Simulation summary

crystal	functional	ΔE_ZPE,ads [eV]	q_ads (Bader) [e]	change in work function due to adsorption of one adsorbate per 1.0 nm² [eV]	highest harmonic vibrational frequency of the adsorbate [1/cm]
CH2CCHCCH adsorbed on the Al-terminated NiAl(100) surface	rev-vdW-DF2	0.04	-3.33	-0.18	3051